Calculated properties

InMgCl3 in R3m, no. 160 was studied in r²SCAN+rVV10, where its energy of formation equals -1.72 eV per atom.
Within r²SCAN+rVV10, Ta2Ge in I4/mcm, no. 140 is found to have an energy of formation of -0.35 eV per atom.
Within HSE06, perovskite strontium tantalum oxynitride is found to have an energy of formation of -2.44 eV per atom.
Within r²SCAN+rVV10, Bi6Ni2I3 in Imm2, no. 44 is found to have an energy of formation of -0.12 eV per atom.
Within r²SCAN, ScTcRu in Imma is found to have an energy of formation of -0.35 eV per atom.
Within r²SCAN, Tl2Rh4MgSc in P4/mmm, no. 123 is found to have an energy of formation of -0.48 eV per atom.
Within r²SCAN+rVV10, Au2O7Se2 in Pba2, no. 32 is found to have an energy of formation of -0.51 eV per atom.
TaTi2Ge in P4/mmm, no. 123 was studied in r²SCAN, where its energy of formation equals -0.39 eV per atom.
Within r²SCAN, Ir3Zr5B in P63/mcm, no. 193 is found to have an energy of formation of -0.74 eV per atom.
Within r²SCAN, Tl2Sr2C3O9 in I213, no. 199 is found to have an energy of formation of -1.97 eV per atom.
Within r²SCAN, PtBe2Se3 in P-4m2, no. 115 is found to have an energy of formation of -0.74 eV per atom.
Within r²SCAN, Rb2SrTe2O6 in R-3, no. 148 is found to have an energy of formation of -1.82 eV per atom.
Within r²SCAN, Ga2NiCa in Cmcm, no. 63 is found to have an energy of formation of -0.50 eV per atom.
ordered NaCd0.5Zn0.5F3 in R-3, no. 148 was studied in r²SCAN, where its energy of formation equals -2.69 eV per atom.
NASICON-type Zr2Na4Si3O12 was studied in r²SCAN, where its energy of formation equals -2.98 eV per atom. In the lab, it shows a formation enthalpy of -1519.3 kcal/mol (298 K).
GaOF in P41212, no. 92 was studied in r²SCAN+D4, where its energy of formation equals -2.47 eV per atom.